{"compound": "YCuAl", "space_group": "Cmcm", "method": "r²SCAN", "modulus of rigidity [GPa]": 54, "elastic modulus [GPa]": 134}
{"compound": "K₁₁Nb₁₁V₆O₄₈", "space_group": "P3̄m1", "method": "r2SCAN+rVV10", "ΔEf [eV per atom]": -2.72}
{"compound": "CeRh", "space_group": "Pm-3m", "method": "PBE", "crystallographic density Dx [g/cm3]": 9.50, "decomposition energy (negative if stable) [meV per atom]": 114, "atomization energy per atom [eV per atom]": 5.68, "DOS at EF [per eV per atom]": 2.75}
{"compound": "K3VOS3", "space_group": "Cmc21", "method": "PBE", "crystallographic density Dx [g/cm3]": 2.03, "decomposition energy (negative if stable) [meV per atom]": -15, "atomization energy per atom [eV per atom]": 4.02}